Computed values

monoclinic HfO2 [P21/c], Mg on Hf's site next to Zr on Hf's site, charge -1, spin 1/2, about C1 symmetry, nucleus: O with 1 Zr at 1.97 Å, 1 Mg at 2.02 Å and 1 Hf at 2.07 Å, 2.77 Å from the atom with the most spin by HSE06 hybrid DFT (remark: this charge is never the stable one) -> a_iso(¹⁷O) -4.91 MHz, uniaxial hyperfine constant b of the oxygen-17 nucleus (A∥ = a + 2b) -3.73 MHz, electric quadrupole interaction constant eQV_zz/h of O-17 0.79 MHz, EFG asymmetry parameter η 0.80, atomic spin population (Voronoi partitioning) 0.020 electrons, N_s↑ − N_s↓ in the atom's PAW sphere 0.001 electrons
breaking of the silicon–silicon bond in SiH₃-SiH₃ (a molecular model of silicon) by the HF₂⁻ ion in water, 4 further explicit waters, etchant at 1 mol/L, associative path by DLPNO-CCSD(T)/CBS//B3LYP-D4 plus ωB97M-V/SMD solvation (remark: this method missed its lab check) -> effective activation Gibbs energy at 25 °C (maximum rise above the lowest preceding minimum, reactants included) 110.6 kJ/mol, log₁₀(k_TST/s⁻¹) per bond (25 °C, [etchant] = 1 M) -6.6